Task: estimate the r2SCAN+rVV10 result for the reaction O-Al(iBu)2* + H2O → O-Al(iBu)(OH)* + isobutane (co-reactant's ligand exchange; following O-H* + Al(iBu)3 → O-Al(iBu)2* + isobutane; the grafted Al is bonded to one O and one OH of the surface) on α-cristobalite SiO2(101) with 4.9 single silanols per nm² (1.63 nm² cell).
Answer: length of the new Al-O bond in the product 1.70 Å and length of the new H-O bond in the product 0.99 Å